{"compound": "CuPt-ordered Ga0.5Al0.5As (11-20) surface", "space_group": "R3m", "system": "8.0 Å film", "method": "PET-OMat-S (machine-learned potential)", "surface formation energy [J/m^2]": 0.63}
{"compound": "InAl2N3 (10-10) surface", "space_group": "P-3m1", "system": "13.1 Å film", "method": "PBE", "surface formation energy [J/m^2]": 2.67}
{"compound": "CrTiC2 (11-20) surface", "space_group": "R-3m", "system": "7.3 Å film", "method": "SevenNet-l3i5 (machine-learned potential)", "surface formation energy [J/m^2]": 2.61}
{"compound": "tantalum pentoxide (Ta2O5)", "space_group": "Cmmm", "system": "(010) face, 6.5 Å film", "method": "PBEsol", "surface formation energy [J/m^2]": 0.78}
{"compound": "scandium tantalate (ScTaO4)", "space_group": "C2/m", "system": "(001) face, 6.5 Å film", "method": "PBE", "remark": "doubtful: it includes the strain energy of another functional's geometry", "surface formation energy [J/m^2]": 0.49}
{"compound": "MnP-type nickel germanide (100) surface", "system": "7.9 Å film", "method": "LDA", "surface formation energy [J/m^2]": 2.18}
{"compound": "gamma-nickel (311) surface", "system": "9.4 Å film", "method": "r2SCAN", "remark": "doubtful: it includes the strain energy of another functional's geometry", "surface formation energy [J/m^2]": 2.58, "measured": "Ni (Fm-3m): mean surface energy 2.28 J/m²"}
{"compound": "rock-salt BaSe", "space_group": "Fm-3m", "system": "(110) surface, 18.9 Å film", "method": "PBE", "surface formation energy [J/m^2]": 0.59}
{"compound": "MnP-type PdSi", "space_group": "Pnma", "system": "(100) surface, 8.3 Å film", "method": "revPBE", "remark": "doubtful: it includes the strain energy of another functional's geometry", "surface formation energy [J/m^2]": 1.32}
{"compound": "Cu3Co (110) surface", "space_group": "Pmmm", "system": "8.1 Å film", "method": "EAM (force field)", "surface formation energy [J/m^2]": 1.60}
{"compound": "NiAs-type nickel bismuthide (10-10) surface", "system": "7.2 Å film", "method": "LDA", "surface formation energy [J/m^2]": 1.14}
{"compound": "wurtzite boron nitride (11-20) surface", "system": "11.5 Å film", "method": "PBE", "surface formation energy [J/m^2]": 2.18}
{"compound": "CuPtO2 (110) surface", "space_group": "Pmna", "system": "6.6 Å film", "method": "r2SCAN", "remark": "doubtful: it includes the strain energy of another functional's geometry", "surface formation energy [J/m^2]": 1.46}
{"compound": "SnGe2SeTe2 (11-20) surface", "space_group": "P3m1", "system": "6.3 Å film", "method": "PET-MAD-S 1.6 (machine-learned potential)", "surface formation energy [J/m^2]": 0.43}
{"compound": "WTa (010) surface", "space_group": "Imma", "system": "9.1 Å film", "method": "PBE", "surface formation energy [J/m^2]": 2.83}
{"compound": "Ni2CoMn (110) surface", "space_group": "Pmmm", "system": "5.9 Å film", "method": "SevenNet-0 (machine-learned potential)", "remark": "not the ground state", "surface formation energy [J/m^2]": 1.42}
{"compound": "barium pernitride (BaN2)", "space_group": "C2/c", "system": "(010) face, 8.7 Å film", "method": "PBEsol", "surface formation energy [J/m^2]": 0.66}
{"compound": "vanadium carbide (VC)", "space_group": "P-6m2", "system": "(11-20) face, 7.0 Å film", "method": "r2SCAN", "remark": "doubtful: it includes the strain energy of another functional's geometry", "surface formation energy [J/m^2]": 2.81, "measured": "VC (Fm-3m): mean surface energy 1.35 J/m²"}
{"compound": "Al2CuAg (11-20) surface", "space_group": "R3m", "system": "5.8 Å film", "method": "MACE-MPA-0 (machine-learned potential)", "surface formation energy [J/m^2]": 0.93}
{"compound": "ordered Mg0.5Cd0.5S (11-20) surface", "space_group": "R-3m", "system": "11.4 Å film", "method": "PET-MAD-S 1.6 (machine-learned potential)", "surface formation energy [J/m^2]": 0.89}
{"compound": "alpha-quartz silica (0001) surface", "space_group": "P3121", "system": "10.9 Å film", "method": "PBE", "remark": "doubtful: it includes the strain energy of another functional's geometry", "surface formation energy [J/m^2]": 2.29, "measured": "SiO2 (quartz, P3121): mean surface energy 0.78 J/m² (powder)"}
{"compound": "gold(III) oxide (Au2O3)", "space_group": "Fdd2", "system": "(010) face, 9.6 Å film", "method": "MACE-MPA-0+D3(BJ) (machine-learned potential)", "surface formation energy [J/m^2]": 1.29}
{"compound": "ordered PtGe0.5Si0.5 (100) surface", "space_group": "Pmn21", "system": "3.6 Å film", "method": "PBEsol", "surface formation energy [J/m^2]": 1.13}
{"compound": "ordered Hg0.5Zn0.5S (11-20) surface", "space_group": "P3m1", "system": "3.9 Å film", "method": "PBE", "remark": "doubtful: it includes the strain energy of another functional's geometry", "surface formation energy [J/m^2]": 0.14}
{"compound": "Co3Ag (111) surface", "space_group": "Pm-3m", "system": "4.3 Å film", "method": "PET-OMat-S (machine-learned potential)", "surface formation energy [J/m^2]": 1.36}
{"compound": "B1 aluminum nitride (110) surface", "system": "12.9 Å film", "method": "PBE", "surface formation energy [J/m^2]": 3.10}
{"compound": "ordered W0.5Mo0.5 (001) surface", "space_group": "Imma", "system": "13.5 Å film", "method": "PET-OMat-S (machine-learned potential)", "surface formation energy [J/m^2]": 2.99}
{"compound": "Ti2Pt2GeSi", "space_group": "R3m", "system": "(11-20) surface, 4.2 Å film", "method": "r2SCAN", "surface formation energy [J/m^2]": 2.06}
{"compound": "C2/c ferrous metasilicate clinopyroxene (001) surface", "system": "5.0 Å film", "method": "r²SCAN+rVV10", "remark": "doubtful: it includes the strain energy of another functional's geometry", "surface formation energy [J/m^2]": 1.21}
{"compound": "ordered ZnS0.75Te0.25 (11-20) surface", "space_group": "P3m1", "system": "9.8 Å film", "method": "RPBE", "remark": "doubtful: it includes the strain energy of another functional's geometry", "surface formation energy [J/m^2]": 0.17}
{"compound": "Heusler InCu2Sc (110) surface", "space_group": "Fm-3m", "system": "9.1 Å film", "method": "PBE", "surface formation energy [J/m^2]": 1.27}
{"compound": "Al6As5P", "space_group": "P31m", "system": "(10-10) surface, 12.0 Å film", "method": "WC", "remark": "doubtful: it includes the strain energy of another functional's geometry", "surface formation energy [J/m^2]": 0.77}